Simulation summary

When Cu2NiO3 (#131) is calculated with MS2, the electronic density of states near the Fermi level (within about 0.4 eV) is 0.618 states/eV per atom.
When InAlO3 (#140) (on the lattice of YAlO3) is calculated with SevenNet-0 (machine-learned potential), the lowest optical phonon frequency at Γ (imaginary shown as negative) is -278.5 cm^-1.
When NaSb3O9 (#191) is calculated with PET-OMAD-S (machine-learned potential), the elastic stiffness constant C44 is 24.10 GPa.
We ran LAK on Zr4Mo2BN (#164) and found that its electronic density of states near the Fermi level (within about 0.2 eV) is 0.828 states/eV per atom.
When tetragonal molybdenum monoboride (+3% uniaxial strain along [100]) is calculated with PBEsol, the electronic density of states near the Fermi level (within about 0.2 eV) is 0.347 states/eV per atom, the total energy per atom referenced to zero strain is 12.45 meV atom⁻¹ and the uniaxial tensile stress (negative in compression) is 12.71 GPa.
When Mg17Ho2Co4 (I-42m) is calculated with PBE, the average volume per atom is 20.8 Å³ per atom.
We ran LDA on CoNiSn (#156) (remark: doubtful: it includes the strain energy of another functional's geometry) and found that its E_form is -0.07 eV/atom.
We ran PBEsol on Pb4SnS2Te3 (C2/m) (+1% biaxial strain in the (001) plane) and found that its total energy per atom referenced to zero strain is 1.760 meV atom⁻¹ and its mean in-plane normal stress in the tension-positive convention is 0.953 GPa.
When InAl3P2As2 (Pm) is calculated with MS2, the m_e* is 0.34 m₀.
We ran PBEsol on WO2 (Cmcm) and found that its electronic density of states near the Fermi level (within about 0.4 eV) is 0.772 states/eV per atom.
When KLaZr2O6 (P4/mmm) is calculated with PW91 (remark: doubtful: it includes the strain energy of another functional's geometry), the E_form is -3.26 eV/atom.
When VWCN (#31) is calculated with PBE (remark: doubtful: it includes the strain energy of another functional's geometry), the E_form is -0.56 eV/atom.